Calculated properties

With HSE06 on r2SCAN geometries, we obtain for a Ga atom (neighbours O at 1.82, 1.85, 1.86 and 1.88 Å; nearest metal Ga at 2.85 Å; 4.36 Å from the defect) at an O vacancy (charge +1; the missing O was bonded to 1 In, 1 Ga and 1 Zn; nearest metals Ga at 1.8 Å, In at 2.1 Å, Zn at 2.7 Å, Zn at 3.0 Å and Ga at 3.4 Å) in InGaZnO$_{4}$ (amorphous) (remark: a learned potential made the glass; this form is never the stable one in HSE06) a net s spin on the atom (in its PAW sphere) of 0.004 electrons, a net p spin on the atom (in its PAW sphere) of 0.004 electrons and a net d spin on the atom (in its PAW sphere) of 0.002 electrons.